Simulation summary

monoclinic ZrO2, yttrium substitutional on zirconium complexed with a chlorine substitutional on oxygen (YZr–ClO), charge -1, spin 1/2, on the O site with 3 Zr at a mean 2.09 Å, about C1 symmetry, nucleus: Zr with 7 O at 2.06 to 2.29 Å, 3.11 Å from the atom with the most spin / PBEsol on HSE06 geometries (remark: hardly checked against measurements for such a metal; the orbital term is left out, and may be large; the isotropic part lacks core polarization) / axial ⁹¹Zr hyperfine coupling b (A∥ = a + 2b) -6.95 MHz
HfZrO4 (space group Pc), Al on Hf's site next to interstitial H, polar orthorhombic phase, Hf and Zr in alternate (001) planes, charge -1, spin 1/2, about C1 symmetry, nucleus: Zr with 7 O at 2.06 to 2.48 Å, with the most spin / PBEsol on HSE06 geometries (remark: hardly checked against measurements for such a metal; this charge is never the stable one; the orbital term is left out, and may be large; the isotropic part lacks core polarization) / axial ⁹¹Zr hyperfine coupling b (A∥ = a + 2b) -13.7 MHz
alpha-Al2O3, zirconium substitutional on aluminum complexed with a calcium substitutional on aluminum (ZrAl–CaAl), charge +2, spin 1, about C1 symmetry, nucleus: Zr with 6 O at 2.00 to 2.10 Å, part of the defect, 5.35 Å from the atom with the most spin / DD-PBE0 on HSE06 geometries (remark: the isotropic part lacks core polarization) / axial ⁹¹Zr hyperfine coupling b (A∥ = a + 2b) -0.04 MHz
polar orthorhombic HfO2 (space group Pca21), zirconium substitutional on hafnium complexed with a nitrogen substitutional on oxygen (ZrHf–NO), charge 0, spin 1/2, on the O site with 3 Hf at a mean 2.10 Å, about C1 symmetry, nucleus: Zr with 6 O at 2.04 to 2.24 Å and 1 N at 2.19 Å, part of the defect, 2.19 Å from the atom with the most spin / PBEsol on HSE06 geometries (remark: the electron may be partly the host's own; the isotropic part lacks core polarization) / axial ⁹¹Zr hyperfine coupling b (A∥ = a + 2b) -0.78 MHz
wurtzite AlN (space group P63mc), Zr on Al's site next to a vacancy of Al, charge -1, spin 1/2, about C1 symmetry, nucleus: Zr with 5 N at 1.93 to 2.52 Å, part of the defect, 4.27 Å from the atom with the most spin / DD-PBE0 on HSE06 geometries (remark: the isotropic part lacks core polarization) / axial ⁹¹Zr hyperfine coupling b (A∥ = a + 2b) -0.15 MHz
zinc-blende GaP (space group F-43m), Zr on Ga's site, charge -1, spin 1, about Td symmetry, nucleus: Zr with 4 P at 2.51 to 2.52 Å, part of the defect and with the most spin / PBEsol on HSE06 geometries (remark: hardly checked against measurements for such a metal; a mean over unlike nuclei or directions; the orbital term is left out, and may be large; the isotropic part lacks core polarization) / axial ⁹¹Zr hyperfine coupling b (A∥ = a + 2b) 0.00 MHz
zircon (ZrSiO4), oxygen vacancy complexed with an aluminum substitutional on silicon (VO–AlSi), charge +2, spin 1/2, about C1 symmetry, nucleus: Zr with 8 O at 2.13 to 2.32 Å, 4.73 Å from the atom with the most spin / DD-PBE0 on HSE06 geometries (remark: the isotropic part lacks core polarization) / axial ⁹¹Zr hyperfine coupling b (A∥ = a + 2b) -0.36 MHz
hexagonal La2O3 (space group P-3m1), oxygen vacancy complexed with a zirconium substitutional on lanthanum (VO–ZrLa), charge 0, spin 1/2, on the O site with 4 La at a mean 2.39 Å, about Cs symmetry, nucleus: Zr with 4 O at 2.06 to 2.24 Å, part of the defect and with the most spin / r2SCAN on HSE06 geometries (remark: hardly checked against measurements for such a metal; this charge is never the stable one; the isotropic part lacks core polarization; in a test radical the isotropic part was over 25% off the all-electron value) / axial ⁹¹Zr hyperfine coupling b (A∥ = a + 2b) -3.87 MHz